Simulation summary

amorphous Al2O3 with 7.2 OH per nm², reaction OH* + EtSH → SEt* + H2O (EtSH = ethanethiol), 1.11 nm² cell, gas at 10 Pa by transition-state theory on HSE06-D3(BJ)//r²SCAN+rVV10 (remark: r2SCAN+rVV10 missed its lab check on sticking probabilities; an unconfirmed saddle; one patch of a glass that a learned potential made; other bonds change too; the slab has a lower form; with estimated vibrations) => log10 of the rate constant of the reaction from the adsorbed state in s⁻¹ (250 °C) 6.7
amorphous Si3N4 surface with 4.3 NH2 nm⁻² and 4.3 NH nm⁻², reaction [CHO2]* + Ru(tmm)(CO)3 → [CHO2]Ru(tmm)(CO)2* + CO (Ru(tmm)(CO)3 = tricarbonyl(trimethylenemethane)ruthenium) at a full inhibitor layer of HCOOH (bound by HCOOH + NH2* → CHO2* + NH3; 4.3 per nm²), 1.16 nm² surface unit cell, gas-phase pressure of 10 Pa by transition-state theory on ωB97M-V//r²SCAN+rVV10 (remark: not checked against measurements; an unconfirmed saddle; its edge-sharing tetrahedra may be unusually reactive; one patch of a glass that a learned potential made; the slab has a lower form; with estimated vibrations) => log10 of the rate constant of the reaction from the adsorbed state in s⁻¹ (250 °C) -3.2
(101) surface of α-cristobalite SiO2 at a coverage of 4.9 NH2 nm⁻², reaction BuSH → SBu* + H* (by S-H scission, opening one of the surface's Si-O bonds; BuSH = butanethiol), 1.63 nm² surface unit cell, gas-phase pressure of 10 Pa by transition-state theory on ωB97M-V//r²SCAN+rVV10 (remark: r2SCAN+rVV10 missed its lab check on sticking probabilities; the slab has a lower form; the surface is metastable, as it has a lower form; with estimated vibrations) => log10 of the rate constant of the reaction from the adsorbed state in s⁻¹ (250 °C) -8.9
OH-terminated amorphous HfO2 (6.7 OH nm⁻²), reaction [C6H5S]* + HfCp(NMe2)3 → NMe2* + [C6H5S]Hf(C5H5)(NMe2)2 (HfCp(NMe2)3 = (cyclopentadienyl)tris(dimethylamido)hafnium) at a full inhibitor layer of benzenethiol (bound by PhSH + OH* → C6H5S* + H2O; 4.2 per nm²), 1.19 nm² surface unit cell, gas-phase pressure of 10 Pa by transition-state theory on HSE06-D3(BJ)//r²SCAN+rVV10 (remark: not checked against measurements; a higher saddle may lie on the way; from a constrained structure, not a true saddle; one patch of a glass that a learned potential made; with estimated vibrations) => log10 of the rate constant of the reaction from the adsorbed state in s⁻¹ (250 °C) -24.3
Si(100)-(2×1):H with one H per dimer atom, reaction Si-H* + TiI4 → Si-TiI3* + HI, 1.18 nm² surface unit cell, gas-phase pressure of 10 Pa by transition-state theory on optB88-vdW//r²SCAN+rVV10 (remark: r2SCAN+rVV10 missed its lab check on sticking probabilities; with estimated vibrations) => log10 of the rate constant of the reaction from the adsorbed state in s⁻¹ (250 °C) -3.7
clean W(110), reaction Hf(MeCp)2Me(OMe) → Hf(MeCp)2(OMe)* + Me* (Hf(MeCp)2Me(OMe) = methoxo(methyl)bis(methylcyclopentadienyl)hafnium) at a full inhibitor layer of trimethoxy(propyl)silane (bound by Si(nPr)(OMe)3 → SiC5H13O2* + CH2O* + ½ H2; 2.0 per nm²), 1.48 nm² surface unit cell, gas-phase pressure of 10 Pa by transition-state theory on optB88-vdW//r²SCAN+rVV10 (remark: not checked against measurements; an unconfirmed saddle; the inhibitors move aside, over an unknown barrier; with estimated vibrations) => log10 of the rate constant of the reaction from the adsorbed state in s⁻¹ (250 °C) -8.9
clean Ru(0001), reaction C5HF6O2* + H2 → Hhfac + H* at a full inhibitor layer of hexafluoroacetylacetone (enol) (bound by Hhfac → C5HO2F6* + ½ H2; 2.5 per nm²), 1.57 nm² surface unit cell, gas-phase pressure of 10 Pa by transition-state theory on optB88-vdW//r²SCAN+rVV10 (remark: r2SCAN+rVV10 missed its lab check on layers' densities and losses; the adsorbed molecule has a nearly broken bond; with estimated vibrations) => log10 of the rate constant of the reaction from the adsorbed state in s⁻¹ (250 °C) 8.2
OH-terminated amorphous Ta2O5 (4.7 OH nm⁻²), reaction C4H12NSi* + H2 → C4H13NSi + H* at a full inhibitor layer of bis(dimethylamino)dimethylsilane (bound by SiMe2(NMe2)2 + H* → SiC4H12N* + C2H7N; 3.1 per nm²), 1.27 nm² surface unit cell, gas-phase pressure of 10 Pa by transition-state theory on optB88-vdW//r²SCAN+rVV10 (remark: r2SCAN+rVV10 missed its lab check on layers' densities and losses; from a constrained structure, not a true saddle; one patch of a glass that a learned potential made; the slab has a lower form; with estimated vibrations) => log10 of the rate constant of the reaction from the adsorbed state in s⁻¹ (250 °C) -14.7
clean Cu(111), reaction SiMe2(tBu)(NMe2) → SiMe2(tBu)* + NMe2* (SiMe2(tBu)(NMe2) = (tert-butyl)(dimethylamino)dimethylsilane), 0.88 nm² surface unit cell, gas-phase pressure of 10 Pa by transition-state theory on rev-vdW-DF2//r²SCAN+rVV10 (remark: this method missed its lab check on sticking probabilities; with estimated vibrations) => log10 of the rate constant of the reaction from the adsorbed state in s⁻¹ (250 °C) -8.1
amorphous WO3 with 4.1 OH per nm² (a model of tungsten's native oxide), carrying the product of O-H* + MoO2Cl2 → O-MoO2Cl* + HCl, reaction MoO2Cl* + H2 → (MoO2Cl·H2)* (with its H-H bond parted), 1.46 nm² surface unit cell, gas-phase pressure of 10 Pa by transition-state theory on rev-vdW-DF2//r²SCAN+rVV10 (remark: not checked against measurements; a spin crossing wasn't calculated; one patch of a glass that a learned potential made; the path was followed in a higher electronic state; the precursor's own reaction is doubtful; with estimated vibrations) => log10 of the rate constant of the reaction from the adsorbed state in s⁻¹ (250 °C) -6.3
bare Mo(110), reaction Ru(EtCp)2 → Ru(EtCp)* + EtCp* (Ru(EtCp)2 = bis(ethylcyclopentadienyl)ruthenium) at a full inhibitor layer of bis(dimethylamino)dimethylsilane (bound by SiMe2(NMe2)2 → SiC6H17N2* + ½ H2; 2.0 per nm²), 1.54 nm² cell, gas at 10 Pa by transition-state theory on rev-vdW-DF2//r²SCAN+rVV10 (remark: not checked against measurements; from a constrained structure, not a true saddle; the inhibitors move aside, over an unknown barrier; with estimated vibrations) => log10 of the rate constant of the reaction from the adsorbed state in s⁻¹ (250 °C) 1.4
clean (100) surface of TiN, reaction [C6H6N]* + Hf(NMe2)4 → NMe2* + [C6H6N]Hf(NMe2)3 (Hf(NMe2)4 = tetrakis(dimethylamido)hafnium) at a full inhibitor layer of aniline (bound by aniline → C6H6N* + ½ H2; 4.5 per nm²), 1.78 nm² surface unit cell, gas-phase pressure of 10 Pa by transition-state theory on optB88-vdW//r²SCAN+rVV10 (remark: not checked against measurements; from a constrained structure, not a true saddle; its electronic state is in doubt; with estimated vibrations) => log10 of the rate constant of the reaction from the adsorbed state in s⁻¹ (250 °C) -33.6